{"formula": "Ru(10-11) with adsorbed CH3C(CH3)CHC(CH3)CH3", "xc": "RPBE//rev-vdW-DF2", "remark": "the same calculation in rev-vdW-DF2 missed its lab check", "energy of formation from CH4(g) and H2(g) [eV]": 6.83}